First-principles data

Within r²SCAN, HgZn$_{3}$S$_{3}$Se in P3m1, #156 (remark: doubtful: two programs disagree under PBEsol; without LO-TO splitting) is found to have a maximum zone-center phonon frequency (no LO-TO splitting) of 335 cm⁻¹.

Within HISS+SOC, Rb4TeSe in P4/mmm (remark: without LO-TO splitting) is found to have a maximum zone-center phonon frequency (no LO-TO splitting) of 98 cm⁻¹.